First-principles data

Sr₂TeI₂ (#164) / DFT-LDA / average electron effective mass: 0.50 m_e